compound; space group; theory; lattice constant a [Å]; lattice constant b [Å]; lattice constant c [Å]; density [g/cm³]; mean distance to the nearest neighbour [Å]; β of the conventional cell [°]
Tl₃Na₂Br₅; C2/m; DFT (r2SCAN); 14.80; 4.490; 11.41; 5.383; 3.071; 120.6
Pb4S2SeTe; C2/m; DFT (r2SCAN); 14.45; 4.360; 7.542; 7.801; 3.042; 99.93